ScHf4N4 (I4/m, #87), (100) slab by DFT-r2SCAN => work function 2.88 eV
CaCoSi2 (P21/m, #11), (100) slab, non-spin-polarized by DFT-r2SCAN => work function 2.55 eV
Sc5Pb3 (P63/mcm, #193), (10-12) slab by DFT-r2SCAN => work function 3.88 eV
YAlC (Cmcm, #63), (150) slab by DFT-r2SCAN => work function 3.47 eV